Calculations on a germanium-for-aluminum substitution complexed with a missing nitrogen atom (Ge_Al–v_N) in 2H-aluminium nitride (total magnetic moment 0 μB for q = 0 and 1 μB for q = -1, metastable configuration at q = 0) with HSE06 (remark: one charge is never the lowest (negative U); such energies were too low in their lab check) yield a photon energy of vertical emission on electron capture at charge 0, if radiative of 0.11 eV, a vertical optical transition energy for electron ionization at q = -1 of 1.66 eV, a photon energy of vertical emission on hole capture at charge -1, if radiative of 3.94 eV and a Franck-Condon photoionization energy for hole release from charge 0 of 5.48 eV.
Calculations on a boron-for-carbon substitution complexed with a magnesium-for-silicon substitution (B_C–Mg_Si) in 4H-carborundum [#186] (quasi-cubic (k) C and Si sites, total magnetic moment 2 μ_B for q = +1 and 1 μ_B for q = 0, metastable configuration for q = 0) with DD-r²SCAN (remark: one charge is never the lowest (negative U); such values missed their lab check) yield a photon energy of vertical emission on electron capture at charge +1, if radiative of 0.59 eV, a vertical optical transition energy for electron ionization at q = 0 of 1.34 eV, a photon energy of vertical emission on hole capture at charge 0, if radiative of 2.16 eV and a Franck-Condon photoionization energy for hole release from charge +1 of 2.91 eV.
With r2SCAN, we obtain for a platinum-for-zirconium substitution (Pt_Zr) in monoclinic zirconium oxide (total magnetic moment 1 μB for q = -1 and 0 μB for q = -2, metastable configuration at q = -1) (remark: one charge is never the lowest (negative U); such energies were too low in their lab check) a photon energy of vertical emission on electron capture at charge -1, if radiative of 1.53 eV and a vertical optical transition energy for electron ionization at q = -2 of 3.41 eV.
Calculations on C on O's site next to Sn on Hf's site in monoclinic HfO2 [P21/c] (on the O site with 3 Hf neighbours at a mean 2.08 Å, net spin 0 μB at charge +2 and 1 μB at charge +1, in a metastable form at charge +1) with HISS (remark: it has rearranged away from the named sites; one charge is never the lowest (negative U); the host also self-traps holes; such values missed their lab check) yield a photon energy of vertical emission on hole capture at charge +1, if radiative of 4.10 eV and a Franck-Condon photoionization energy for hole release from charge +2 of 6.41 eV.